{"formula": "Ti₅Ni₃", "sg": "P4/mmm", "xc": "SevenNet-0 (machine-learned potential)", "frequency of the lowest Γ-point optical mode (negative values denote imaginary frequencies) [cm-1]": 62.21}
{"formula": "ScUCo₃Ge", "sg": "P6₃mc", "xc": "r2SCAN", "ΔH_f [eV/atom]": -0.28}
{"formula": "Ir₂Rh₃", "sg": "P2₁/m", "xc": "HSE06", "calculated VBM–CBM gap [eV]": 0.00}
{"formula": "Ac₄CoCl₅", "sg": "Immm", "xc": "r2SCAN", "average volume per atom [Å^3/atom]": 31.3}